{"formula": "monoclinic AgSO3F", "sg": "P21, no. 4", "xc": "r²SCAN", "band-gap shift per unit pressure [meV/GPa]": -21.0, "calculated V(dE_g/dV) [eV]": 0.56, "calculated volume deformation potential of the minimum direct band gap [eV]": 0.35, "modulus of hydrostatic compression [GPa]": 26.9}
{"formula": "tetragonal ZrFeRhSi2", "sg": "I-4m2, no. 119", "xc": "r²SCAN", "average Bader charge of Zr [e]": 1.69, "average Bader charge of Fe [e]": -0.07, "average Bader charge of Rh [e]": -1.41, "average Bader charge of Si [e]": -0.11}
{"formula": "YMo2Al4", "sg": "I4/mmm", "xc": "r²SCAN", "optical dielectric constant (real part, 633 nm)": 0.19, "imaginary part of the dielectric function at 633 nm": 18}
{"formula": "monoclinic TiVO4", "sg": "P2/c, no. 13", "xc": "r2SCAN+U", "total magnetic moment per atom [μB per atom]": 0.17}
{"formula": "orthorhombic La3YP4", "sg": "Cmmm, no. 65", "xc": "r2SCAN+rVV10", "CIELAB lightness": 63, "colour parameter a*": 3, "b* (CIELAB color)": 0.00, "C* value in CIELAB color space": 3}
{"formula": "monoclinic RbYBe2F8", "sg": "C2/m, no. 12", "xc": "r²SCAN", "hole effective mass m_h* at 17° from [100] [m₀]": 22, "hole mass along the b-axis [m₀]": 32}
{"formula": "monoclinic Ba2PH", "sg": "P21/c, no. 14", "xc": "HSE06", "calculated minimum direct band gap [eV]": 1.79, "calculated SOC-corrected band gap [eV]": 1.80}
{"formula": "rhombohedral Ba8Bi3AsBr4", "sg": "R-3m, no. 166", "xc": "r2SCAN+rVV10", "convex hull distance ΔE_hull [meV/atom]": 47, "crystal binding energy relative to isolated atoms [eV/atom]": 3.89, "crystal density [g/cc]": 5.32, "formation energy per atom including spin-orbit coupling [eV/atom]": -1.734}
{"formula": "orthorhombic TlGdMnS3", "sg": "Cmcm, no. 63", "xc": "r2SCAN+rVV10", "6s-projected electron count per Tl site in the occupied bands": 1.9, "occupied Tl 6s band center relative to the valence band maximum [eV]": -4.29, "6p-projected electron count per Tl site in the occupied bands": 0.9, "5d-projected electron count per Gd site in the occupied bands": 1.9, "4f-projected electron count per Gd site in the occupied bands": 7.1, "occupied Gd 4f band center relative to the valence band maximum [eV]": -4.45}
{"formula": "tetragonal La5RhZn4", "sg": "P4/mmm, no. 123", "xc": "r²SCAN", "R at λ = 450 nm [%]": 58, "R at λ = 550 nm [%]": 59, "R at λ = 633 nm [%]": 54, "R at λ = 650 nm [%]": 55}
{"formula": "monoclinic YbGeF7", "sg": "P21, no. 4", "xc": "r²SCAN", "mean Bader atomic volume of ytterbium [Å3]": 11.6, "mean Bader atomic volume of germanium [Å3]": 5.4, "mean Bader atomic volume of fluorine [Å3]": 13.8}
{"formula": "rhombohedral In6WO12", "sg": "R-3, no. 148", "xc": "r2SCAN + SOC", "magnitude of the valence-band spin splitting [meV]": 0.00, "valence-band spin-splitting coefficient α [eV Å]": 0.00, "conduction-electron spin splitting [meV]": 0.00, "spin-splitting strength α in the conduction band [eV Å]": 0.00}
{"formula": "triclinic C14H10N6", "sg": "P-1, no. 2", "xc": "r2SCAN+rVV10", "effective mass m_n* for electrons 16° away from [1−10] [m₀]": 8.8, "effective mass m_n* for electrons 15° away from [110] [m₀]": 13, "electron m* at 10° relative to the a–b plane normal [m₀]": 42}
{"formula": "tetragonal Rb2EuP4O12", "sg": "I-4, no. 82", "xc": "r²SCAN", "magnetic polarization J [T]": 0.28}
{"formula": "orthorhombic Ba5Ca7", "sg": "Pmm2, no. 25", "xc": "r²SCAN", "magnetic polarization J [T]": 0.002, "spin polarization at the Fermi level [%]": 7}
{"formula": "cubic MgZrNiRh", "sg": "F-43m, no. 216", "xc": "r²SCAN", "CIELAB lightness": 72, "colour parameter a*": 1, "b* (CIELAB color)": -1, "C* value in CIELAB color space": 1}
{"formula": "tetragonal RuPd4Al5", "sg": "P4/mmm, no. 123", "xc": "r²SCAN", "interband imaginary permittivity ε″ at 3 eV": 5.8, "interband imaginary permittivity ε″ at 5 eV": 5.9}
{"formula": "AcPd4Cd", "sg": "F-43m", "xc": "r²SCAN", "formation enthalpy [eV/atom]": -0.65}
{"formula": "cubic Nb15Rh", "sg": "Pm-3m, no. 221", "xc": "r²SCAN", "calculated bandgap [eV]": 0.00}
{"formula": "MoCrNiRu", "sg": "Pmmm", "xc": "r²SCAN", "bare conduction-electron plasma energy E_p [eV]": 4.86, "lowest unscreened intraband plasma energy over electric-field directions [eV]": 3.87, "energy of the lowest-lying plasmon [eV]": 9.91, "negative of the ratio of the real to the imaginary part of the permittivity at 633 nm": 0.13, "solar absorptance of an opaque sample [%]": 31, "luminous transmittance T_lum for a 10 nm thin film [%]": 10}
{"formula": "triclinic NaLaRu2O8", "sg": "P1, no. 1", "xc": "HSE06", "calculated bandgap [eV]": 2.46}
{"formula": "hexagonal Lu5Si3B", "sg": "P63/mcm, no. 193", "xc": "r²SCAN", "N(E_F) [per eV per atom]": 0.67}
{"formula": "orthorhombic RbKPt2O4", "sg": "Amm2, no. 38", "xc": "r²SCAN", "maximum sphere-projected spin moment [μB]": 0.39}
{"formula": "monoclinic Ac2P3N7", "sg": "C2/c, no. 15", "xc": "HSE06", "calculated minimum direct band gap [eV]": 4.44, "calculated SOC-corrected band gap [eV]": 4.22, "calculated direct gap E_g,dir with spin-orbit coupling included [eV]": 4.44}